{"compound": "amorphous indium-gallium oxide (1:2 In:Ga)", "system": "Ga atom (bonded to 4 O at 1.79 to 1.92 Å), quenched sample no. 4, free of defects", "method": "HSE06 on r²SCAN geometries", "remark": "such values missed their lab check; a learned potential made the glass", "⁷¹Ga quadrupolar coupling constant C_Q [MHz]": -25.2}
{"compound": "reaction Pt(CH3)3Cp(g) + 8 N2H4(g) → Pt(s) + 8 HCN(g) + 7 H2(g) + 8 NH3(g)", "method": "RPBE//rev-vdW-DF2", "remark": "this method missed its lab check, putting depositions too far uphill", "electronic reaction energy ΔEr [eV]": -0.58, "free energy change of the reaction at 200 °C, 1 bar of each gas [eV]": -12.22, "free energy change of the reaction at 300 °C, 1 bar of each gas [eV]": -14.17, "free energy change of the reaction at 400 °C, 1 bar of each gas [eV]": -16.15}
{"compound": "trigonal Cu2Al3", "space_group": "P-3m1", "system": "freestanding NW (wire axis ∥ [10-10], D = 0.99 nm), 38 atoms per unit cell, composition Al22Cu16", "method": "r²SCAN", "remark": "not checked against measurements; magnetic here, unlike the bulk, perhaps spuriously", "per-atom excess energy E_exc vs. bulk (0 K, extra atoms vs. Cu metal) [eV/atom]": 0.548, "excess energy per unit nominal surface area at 0 K with metallic copper as the reference for surplus atoms [J/m^2]": 1.51}
{"compound": "interstitial O near the amorphous-SiO2-on-amorphous-InGaZnO4 interface (model 2)", "system": "4.0 Å deep in a-InGaZnO4 from interface 2, coordination 2 In + 1 Zn (q = +2), 2 In + 1 Zn (q = -2)", "method": "TASK", "remark": "one site in one model; a metastable level in HSE06; the defect moves or rebonds away from this site; not converged with the cell's size; its depth differs with its charge; the same calculation in HSE06 missed its lab check", "E(0/-1) − EV, with EV of amorphous InGaZnO4 [eV]": 1.29}
{"compound": "H-terminated Ge(111) with one H per top-layer Ge atom", "system": "etch step (*Ge)2GeI2 → the surface without it + GeI2(g) (GeI2 leaving; once the site has reacted with 1 HI), 1.25 nm^2 surface supercell", "method": "r²SCAN+rVV10", "remark": "the saddle may be that of another motion", "ZPE correction to the activation energy [eV]": -0.06}
{"compound": "gas-phase protolysis Co(EtCp)2 + HI → Co(EtCp)I + EtCpH", "system": "EtCpH: 1-ethylcyclopentadiene", "method": "PBE0-D3(BJ)//ωB97X-D3(BJ)", "remark": "the same calculation in ωB97M-V missed its lab check on activation energies", "transition-state enthalpy (298 K, doublet, step 1 of 2) relative to infinitely separated reactants [kJ mol⁻¹]": 22.7}
{"compound": "α-cristobalite SiO2(101) surface with 4.9 single silanol groups per nm²", "system": "C atom (in C9H17N2O3Ti; bonded to H, 2 C and Ti) of the adsorbed product of the step O-Ti(C5H5)(NMe2)2* + O3 → O-Ti(NMe2)2(C5H5O3)* (earlier: TiCp(NMe2)3 binds at O-H and loses NMe2 as HNMe2), surface coverage 0.61 nm⁻²", "method": "PBEsol ΔSCF on r²SCAN+rVV10 geometries", "remark": "not checked against measurements; the product may have lower forms", "core-level C 1s binding-energy shift (relative to C bonded to H, 2 C and Ti in gaseous TiCp(NMe2)3) [eV]": -0.26}
{"compound": "alpha-MoO3", "space_group": "Pnma", "system": "interstitial W", "method": "DD-RSH-CAM", "remark": "a lower state may be missing; spin-orbit coupling matters here, and is left out; less sure for a partly filled d or f shell; an unsure finite-size correction; a charge may not be stable; this method missed its lab check", "ε(5+/6+) − Ev [eV]": 2.04, "Ec − ε(5+/6+) [eV]": 2.61}